| Crystal | Symmetry | System | Theory | Remark | Result |
|---|---|---|---|---|---|
| NiSiTi | #186 | - | GGA-PBEsol | - | bulk modulus B0 175 GPa |
| AlTa2 | #63 | - | r²SCAN+D3(BJ) | - | average volume per atom 17.0 A^3/atom |
| As4Br4SSe3 | #8 | - | rVV10 | - | orientationally averaged effective hole mass (harmonic average) 1.875 m_0; shear modulus (VRH average) 11.57 GPa; Hill-averaged Young's modulus 30.16 GPa; highest Γ-point phonon frequency of the simulation cell 281.0 cm⁻¹; energy relative to the composition-weighted average of AsSeBr and AsSBr in their P21/m forms 1.164 meV atom⁻¹; polycrystalline Poisson's ratio ν (Hill average) 0.304 |
| Pd7Ga | Fm-3m | on the lattice of Pd7Sn | r²SCAN | - | intrinsic resistivity at 300 K 31.8 μΩ-cm |
| Mg2ZnS2Se | Cmc21 | - | HSE | - | average volume per atom 22.9 A^3/atom |
| Ta2V2W | #166 | - | vdW-DF-cx | doubtful: it includes the strain energy of another functional's geometry | ΔHf 0.01 eV/atom |
| Pb6S5 | C2/m | +2% biaxial strain in the (001) plane | GGA-PBEsol | - | calculated electronic band gap 0.00 eV |
| Al3V2 | #12 | +2% uniaxial strain along [001] | PET-OMAD-S (machine-learned potential) | - | E_strain 2.905 meV atom⁻¹; uniaxial stress σ (positive in tension) 3.206 GPa |
| SnPtS2TeSe | C2/m | - | MVS | - | calculated lowest direct bandgap 1.370 eV |
| MnSi2 | #225 | - | GGA-PBEsol | - | bulk modulus B0 140 GPa |
| ZrTiGe2Si2 | C2/m | - | PET-OMAD-S (machine-learned potential) | - | bulk modulus B0 115 GPa |
| Al9MoNb2 | #69 | - | HSE | doubtful: the cell and its end members may not have kept one structure | energy relative to the composition-weighted average of NbAl3 and MoAl3 in their I4/mmm forms -7.118 meV atom⁻¹ |
| Cs3RbTe2 | P-4m2 | - | GGA-PBEsol | - | average volume per atom 55.0 A^3/atom |
| Al8Nb3Y | #160 | - | SOGGA | - | average volume per atom 16.5 A^3/atom |
| AuF6Zr | #2 | - | r²SCAN+rVV10+SOC | - | density of states within about 0.2 eV of the Fermi energy 0.570 states/eV per atom |
| Mo3Nb2Ti | #35 | - | GGA-PBEsol | - | bulk modulus B0 207 GPa |
| HfNbN2 | P-3m1 | - | PBEsol+DMFT | - | max. long-lived d moment (PM state) 0.062 μ_B; max. d-shell μ_inst 1.574 μ_B; quasiparticle mass enhancement 1.033 |
| half-Heusler BiCoZr | - | +2% uniaxial strain along [110] | GGA-PBEsol | - | calculated lowest direct bandgap 1.661 eV |
| In2P4SnZn | #121 | - | PBEsol+D3(BJ) | - | ΔHf -0.15 eV/atom |
| AlCo4Nb | #216 | - | HSE | - | net magnetization 1.01 μB per atom |
| Zr5W | C2/m | - | r²SCAN+SOC | - | calculated electronic band gap 0.00 eV |
| HIOZr | #166 | - | r²SCAN+D3(BJ) | - | ΔHf -1.89 eV/atom |
| SbSc2 | #129 | - | r²SCAN | - | intrinsic resistivity at 300 K 46.7 μΩ-cm |
| AgInSe4Zn2 | #121 | - | HISS | - | average volume per atom 25.1 A^3/atom |